Calculated properties

diamond (C), palladium substitutional, charge -1, spin 3/2, about Td symmetry, nucleus: C with 4 C at 1.52 to 1.55 Å, 3.93 Å from the atom with the most spin, mean of 12 alike
functional: r2SCAN on HSE06 geometries
remark: in a test radical the isotropic part was over 25% off the all-electron value
A_iso(¹³C): 14.2 MHz
dipolar ¹³C hyperfine coupling constant T (A∥ = a_iso + 2T): 1.24 MHz

reaction of Si(OH)₃(OGa(OH)₂(H₂O)) with H₂O₂ in water to yield Ga(OH)₂(OOH)(H₂O) and Si(OH)₄, in pure water, 1 M undissociated molecules, continuum solvation only
functional: ωB97M-V/C-PCM//B3LYP-D4
remark: checked against only a few measurements
reaction Gibbs energy Δ_rG at 25 °C: 28.0 kJ/mol

gaseous SiCl3(hfac), name: trichloro(hexafluoroacetylacetonato)silane
functional: ωB97X-D3(BJ)
Hirshfeld partial charge on silicon: 0.41 e
least positive Hirshfeld partial charge among the chlorine atoms: -0.09 e
most positive stockholder (Hirshfeld) charge of any Cl atom: -0.07 e
total Hirshfeld charge on the hfac ligand: -0.17 e

a shorted capacitor of tetragonal (P4mm) BaTiO3 (001) on SrO-ended SrRuO3(001) and under Al(001), 17 cation planes thick, ending in TiO2, cubic perovskite SrRuO3 and fcc Al strained to fit the film, abrupt single-domain model, polarized away from the top interface
functional: r2SCAN+rVV10
remark: not checked against measurements; an electrode reconstructed; carriers spilled into the film in r2SCAN+rVV10, so barriers and fields reflect a pinned band edge, not the interface
out-of-plane polarization at the film center normalized to the bulk value: 109 %

GaSb (F4̄3m), compression ∥ [111], all other σ_ij = 0
functional: r2SCAN
remark: past the first instability in r2SCAN
lowest elastic wave modulus when strained 16% in compression: 12.5 GPa
lowest elastic wave modulus when strained 18% in compression: -1.9 GPa

OH-terminated α-cristobalite SiO₂(101) with 4.9 single Si-OH groups per nm², band of the antisymmetric C-H stretch of CH2 bonded to C and Mo (mixed with the antisymmetric C-H stretch of CH3 bonded to C; one mode per cell) at the reacting site after the step O-MoCl4* + AlEt3 → O-MoEtCl3* + AlEt2Cl (earlier: MoCl5 binds at O-H and loses Cl as HCl), cell area 1.6 nm²
functional: rev-vdW-DF2
remark: not checked against measurements; the product may have lower forms
I_IR per cell (E ⊥ surface): 0.0 km/mol

uncovered Co(0001) surface, reaction B2H6 → H* + B2H5* (dissociative adsorption), 0.84 nm² surface cell
functional: r2SCAN+rVV10
remark: not checked against measurements
E_ads before reaction (negative = bound): -0.94 eV
reaction energy relative to the separated reactants: -1.58 eV

gas-phase reaction W(NH₂)₃F₃ + NH₃ → W(NH₂)₄F₂ + HF
functional: ωB97M-V//ωB97X-D3(BJ)
Eckart tunneling correction factor for the highest transition state at 100 °C: 1.1
Eckart tunneling correction factor for the highest transition state at 200 °C: 1.1
Eckart tunneling correction factor for the highest transition state at 300 °C: 1
Eckart tunneling correction factor for the highest transition state at 400 °C: 1

bare hexagonal La₂O₃(0001), ordered monolayer of C6H6O (R-OH → RO* + H*, R = phenyl, H* on a surface anion), molecular coverage 4.99 nm⁻², 2 per periodic cell
functional: rev-vdW-DF2
remark: this kind of calculation missed its lab check; includes a rearrangement of the surface
height of the monolayer's topmost atom above that of the uncoated surface, excluding hydrogen atoms: 5.0 Å

hydroxylated α-Al₂O₃ (0001) slab with 15.3 bridging OH per square nanometre, one impact of a neutral 25 eV Ar atom, impinging normally, impact parameters 1.44 Å (H, 0.8 Å above the top) and 0.95 Å (O, at the top), slab 0 K, at the peak-force instant for the projectile
functional: PBEsol on r2SCAN geometries
remark: not checked against measurements; one trajectory, not a mean
relative potential energy (reference: substrate at rest, projectile far from the surface): 6.88 eV

H-covered InP(001)-2×2, reaction GaCl3(g) + H* → GaCl2* + HCl(g) (exchange with a surface group; the molecule's Cl atom bonds to the surface group's H atom, and the rest of the molecule stays on the surface) at a surface P atom, one H on each dimer, 1.39 nm² cell
functional: transition-state theory on ωB97M-V//r2SCAN+rVV10
remark: not checked against measurements; the products lie above the transition state; the saddle may be that of another motion
common logarithm of the barrier-crossing frequency per free site, in s⁻¹, from the gas at 1 Torr and 700 °C: 1.6
log10 k (s⁻¹) for barrier crossing from the adsorbed state, 400 °C: -1.6
log10 k (s⁻¹) for barrier crossing from the adsorbed state, 550 °C: 1.2
log10 k (s⁻¹) for barrier crossing from the adsorbed state, 700 °C: 3.1

gas-phase reaction MoOCl₄ + CH₃CH₂OH → MoO(CH₃CH₂O)Cl₃ + HCl
functional: transition-state theory with Eckart tunneling on ωB97M-V//ωB97X-D3(BJ)
remark: this method missed its lab check on rates
log10 per-collision reaction probability (HPL, 100 °C): -5.6
log10 per-collision reaction probability (HPL, 200 °C): -5.6
log10 per-collision reaction probability (HPL, 300 °C): -5.6
log10 per-collision reaction probability (HPL, 400 °C): -5.6